Calculated properties

dried a-SiO₂ with strained, exposed Si atoms and 1.4 free OH groups per nm², surface Si atom (bonded to 4 O, and to O of the adsorbate; 1.5 Å below the adsorbate-free surface's top heavy atom) beside intact adsorbed CF3COOH, coverage 0.69 × 10¹⁴ cm⁻² by r2SCAN+rVV10 (remark: one small patch, and a learned potential made the glass; the surface is metastable, as it has a lower form; at best metastable, as a reacted form is lower) -> shortest bond length Si-O 1.67 Å, longest bond length Si-O 1.74 Å, bond length Si-O (to the adsorbate) 1.88 Å